Formula & Symmetry & Theory & Remark & ΔE$_{mix}$ vs. Cm Ga$_{4}$AlP$_{4}$As and Cm In$_{4}$AlP$_{4}$As [meV/atom] \\
\hline
monoclinic In$_{3}$GaAlP$_{4}$As & Cm & DFT-LDA & doubtful: it includes the strain energy of another functional's geometry & 6.903 \\